Zr2Ag3 (P4/nmm) by r²SCAN → partial DOS of Zr 4d states at EF per eV and Zr atom 0.55, partial DOS of Ag 4d states at EF per eV and Ag atom 0.024
MnRuIrSi (F-43m) by r²SCAN → partial DOS of Mn 3d states at EF per eV and Mn atom 0.40, partial DOS of Ru 4d states at EF per eV and Ru atom 0.53, partial DOS of Ir 5d states at EF per eV and Ir atom 0.31, partial DOS of Si 3p states at EF per eV and Si atom 0.086
AsO₄Rh (Cmmm) by r²SCAN → partial DOS of Rh 4d states at EF per eV and Rh atom 0.24, partial DOS of As 4s states at EF per eV and As atom 0.019, partial DOS of As 4p states at EF per eV and As atom 0.002, partial DOS of O 2p states at EF per eV and O atom 0.045
Sc₂Co₃Si (scandium cobalt silicide) (R3̄m) by r²SCAN → partial DOS of Sc 3d states at EF per eV and Sc atom 0.52, partial DOS of Co 3d states at EF per eV and Co atom 0.48, partial DOS of Si 3p states at EF per eV and Si atom 0.17
intermetallic Ti₆FeCo₅ (Cmmm) by r²SCAN → partial DOS of Ti 3d states at EF per eV and Ti atom 0.68, partial DOS of Fe 3d states at EF per eV and Fe atom 0.27, partial DOS of Co 3d states at EF per eV and Co atom 0.20
La₅Pb₃S (lanthanum lead sulfide) (P6₃/mcm) by r²SCAN → partial DOS of La 5d states at EF per eV and La atom 0.73, partial DOS of La 4f states at EF per eV and La atom 0.050, partial DOS of Pb 6s states at EF per eV and Pb atom 0.005, partial DOS of Pb 6p states at EF per eV and Pb atom 0.087, partial DOS of S 3p states at EF per eV and S atom 0.026
intermetallic TiNb₂Ir (Ama2) by r²SCAN → partial DOS of Ti 3d states at EF per eV and Ti atom 0.76, partial DOS of Nb 4d states at EF per eV and Nb atom 0.67, partial DOS of Ir 5d states at EF per eV and Ir atom 0.36
intermetallic La₂AgZn₄Al₃ (P4̄m2) by r²SCAN → partial DOS of La 5d states at EF per eV and La atom 0.84, partial DOS of La 4f states at EF per eV and La atom 0.073, partial DOS of Ag 4d states at EF per eV and Ag atom 0.057, partial DOS of Zn 3d states at EF per eV and Zn atom 0.011, partial DOS of Al 3p states at EF per eV and Al atom 0.35
intermetallic PaSc₃Tc₃ (R3m) by r²SCAN → partial DOS of Pa 6d states at EF per eV and Pa atom 0.54, partial DOS of Pa 5f states at EF per eV and Pa atom 0.62, partial DOS of Sc 3d states at EF per eV and Sc atom 0.56, partial DOS of Tc 4d states at EF per eV and Tc atom 0.71
MgNi2Sn4 (R-3m) by r²SCAN → partial DOS of Ni 3d states at EF per eV and Ni atom 0.31, partial DOS of Sn 5s states at EF per eV and Sn atom 0.062, partial DOS of Sn 5p states at EF per eV and Sn atom 0.31
Hf₂NiN (hafnium nickel nitride) (Cmcm) by r²SCAN → partial DOS of Hf 5d states at EF per eV and Hf atom 0.55, partial DOS of Ni 3d states at EF per eV and Ni atom 0.34, partial DOS of N 2p states at EF per eV and N atom 0.098
PdAg2Bi (F-43m) by r²SCAN → partial DOS of Pd 4d states at EF per eV and Pd atom 0.20, partial DOS of Ag 4d states at EF per eV and Ag atom 0.040, partial DOS of Bi 6s states at EF per eV and Bi atom 0.034, partial DOS of Bi 6p states at EF per eV and Bi atom 0.46